Computed values

Calculations on SnSi₄C₅ [I4̄m2] (under biaxial strain of +1.5% in the (100) plane) with PET-OMAD-S (machine-learned potential) yield a strain energy of 7.372 meV per atom and an average in-plane stress (tensile positive) of 6.800 GPa.
With rigid-ion Morse (force field), we obtain for kyanite (Al2SiO5) [P-1] (+3% uniaxial strain along [001], other dimensions held) a strain energy of 8.669 meV per atom and a σ (uniaxial, tension positive) of 9.684 GPa.
Calculations on Sn₂Au₃Ni₃ [R3̄m] (under biaxial strain of +1.5% in the (112̄0) plane) with PET-OMat-S (machine-learned potential) yield a strain energy of 1.742 meV per atom and an average in-plane stress (tensile positive) of 1.031 GPa.
With r2SCAN+D3(BJ), we obtain for HfPtSe4 [C2/m] (-0.5% biaxial strain in the (100) plane) a strain energy of 0.519 meV per atom and an average in-plane stress (tensile positive) of -0.636 GPa.
Calculations on Ti₃ZrO₈ [Cm] ([001]–[010] shear strain: +3%) with PET-OMAD-S+D3(BJ) (machine-learned potential) yield a strain energy of 1.572 meV per atom and a shear component of the stress tensor of 1.400 GPa.
With PBE+D3(BJ), we obtain for PbSiCl₆ [P312] ([112̄0]–[0001] shear strain: +2.25%) a strain energy of 0.013 meV per atom and a shear component of the stress tensor of 0.006 GPa.
Calculations on SnTiBa₂O₆ [P4/mmm] (under uniaxial strain of +4.5% in the [110] direction) with rigid-ion Morse (force field) yield a strain energy of 18.29 meV per atom and a σ (uniaxial, tension positive) of 9.453 GPa.
With CHGNet 0.3.0+D3(BJ) (machine-learned potential), we obtain for Mo₂SeTe₃ [P3m1] (under biaxial strain of +0.75% in the (0001) plane) a strain energy of 1.441 meV per atom and an average in-plane stress (tensile positive) of 1.284 GPa.
Calculations on FeCa₂SbO₆ [P2₁/m] (under biaxial strain of +3% in the (100) plane) with MACE-MPA-0 (machine-learned potential) (remark: not the ground state) yield a strain energy of 17.48 meV per atom and an average in-plane stress (tensile positive) of 7.357 GPa.
Calculations on Ru3Rh2Al5 [P4/mmm] (+1% biaxial strain in the (100) plane) with SevenNet-0 (machine-learned potential) yield a strain energy of 2.048 meV per atom and an average in-plane stress (tensile positive) of 2.293 GPa.
With WC, we obtain for In3GaP3Sb [Pmm2] (+1.12% shear strain between [001] and [100]) a strain energy of 0.391 meV per atom and a shear component of the stress tensor of 0.428 GPa.
With PET-MAD-S 1.6 (machine-learned potential), we obtain for Ni₃Nb [Pmmn] (-3% (001) biaxial strain, out-of-plane dimension fixed) a strain energy of 34.97 meV per atom and an average in-plane stress (tensile positive) of -16.61 GPa.
With PET-OMat-S (machine-learned potential), we obtain for Mo₂NbTi [C2/m] ([001]–[010] shear strain: +1.5%) a strain energy of 0.619 meV per atom and a shear component of the stress tensor of 0.806 GPa.
Calculations on NiNaKF₄ [Fmm2] (+2% (110) biaxial strain, out-of-plane dimension fixed) with PET-OMat-S+D3(BJ) (machine-learned potential) yield a strain energy of 4.236 meV per atom and an average in-plane stress (tensile positive) of 2.243 GPa.
Calculations on Sb₂AsPO₁₀ [C2] (under uniaxial strain of -2.25% in the [001] direction) with PET-OMAD-S (machine-learned potential) yield a strain energy of 4.519 meV per atom and a σ (uniaxial, tension positive) of -4.957 GPa.
Calculations on GaIn₂PSb₂ [I4̄m2] ([001] axis strained by +2%, remaining dimensions unchanged) with DFT-PBEsol yield a strain energy of 2.789 meV per atom and a σ (uniaxial, tension positive) of 1.512 GPa.